Q: What does r2SCAN+rVV10 give for AlIn3As4 (P-43m, No. 215)?
A: The average linear coefficient of thermal expansion (CTE) at 1000 K is 5.6 10⁻⁶/K and the average linear coefficient of thermal expansion (CTE) at 1300 K is 5.6 10⁻⁶/K.

Task: estimate the DFT-r2SCAN result for FeZrP (Pnma, No. 62).
Answer: average linear coefficient of thermal expansion (CTE) at 100 K 4.4 10⁻⁶/K, average linear coefficient of thermal expansion (CTE) at 200 K 7.5 10⁻⁶/K, average linear coefficient of thermal expansion (CTE) at 300 K 8.5 10⁻⁶/K, average linear coefficient of thermal expansion (CTE) at 400 K 8.9 10⁻⁶/K, average linear coefficient of thermal expansion (CTE) at 500 K 9.1 10⁻⁶/K and average linear coefficient of thermal expansion (CTE) at 700 K 9.2 10⁻⁶/K

Q: What does DFT-r2SCAN give for AgPd5P (P4/mmm, No. 123)?
A: The average linear coefficient of thermal expansion (CTE) at 1000 K is 14.0 10⁻⁶/K.

Q: What does DFT-r2SCAN give for Y2SiO4(CO3) (P-1)?
A: The average linear coefficient of thermal expansion (CTE) at 1000 K is 8.7 10⁻⁶/K and the average linear coefficient of thermal expansion (CTE) at 1300 K is 8.8 10⁻⁶/K.

Q: What does DFT-r2SCAN give for Ti3SiC2 (P63/mmc)?
A: The average linear coefficient of thermal expansion (CTE) at 1000 K is 9.0 10⁻⁶/K and the average linear coefficient of thermal expansion (CTE) at 1300 K is 9.1 10⁻⁶/K.

Q: What does r2SCAN+U give for barium manganese niobate (P-3m1, No. 164)?
A: The average linear coefficient of thermal expansion (CTE) at 1000 K is 11.2 10⁻⁶/K and the average linear coefficient of thermal expansion (CTE) at 1300 K is 11.3 10⁻⁶/K.

Task: estimate the DFT-r2SCAN result for RuSi4P4 (P1, No. 1).
Answer: average linear coefficient of thermal expansion (CTE) at 1000 K 6.1 10⁻⁶/K and average linear coefficient of thermal expansion (CTE) at 1300 K 6.2 10⁻⁶/K

Task: estimate the DFT-r2SCAN result for L12 Pt3Co.
Answer: average linear coefficient of thermal expansion (CTE) at 1000 K 10.0 10⁻⁶/K and average linear coefficient of thermal expansion (CTE) at 1300 K 10.0 10⁻⁶/K

Task: estimate the r2SCAN+rVV10 result for bismuth pentafluoride (I4/m, No. 87).
Answer: average linear coefficient of thermal expansion (CTE) at 100 K 36.0 10⁻⁶/K, average linear coefficient of thermal expansion (CTE) at 200 K 43.0 10⁻⁶/K and average linear coefficient of thermal expansion (CTE) at 300 K 45.0 10⁻⁶/K

Q: What does DFT-r2SCAN give for HoPtSn (P-62m)?
A: The average linear coefficient of thermal expansion (CTE) at 1000 K is 11.3 10⁻⁶/K and the average linear coefficient of thermal expansion (CTE) at 1300 K is 11.4 10⁻⁶/K.

Task: estimate the r2SCAN+rVV10 result for AlInSb2 (I-42d, No. 122).
Answer: average linear coefficient of thermal expansion (CTE) at 100 K 2.0 10⁻⁶/K, average linear coefficient of thermal expansion (CTE) at 200 K 4.3 10⁻⁶/K, average linear coefficient of thermal expansion (CTE) at 300 K 5.0 10⁻⁶/K, average linear coefficient of thermal expansion (CTE) at 400 K 5.3 10⁻⁶/K, average linear coefficient of thermal expansion (CTE) at 500 K 5.4 10⁻⁶/K and average linear coefficient of thermal expansion (CTE) at 700 K 5.5 10⁻⁶/K

Q: What does DFT-r2SCAN give for gamma-Ni3Mo?
A: The average linear coefficient of thermal expansion (CTE) at 1000 K is 9.7 10⁻⁶/K and the average linear coefficient of thermal expansion (CTE) at 1300 K is 9.8 10⁻⁶/K.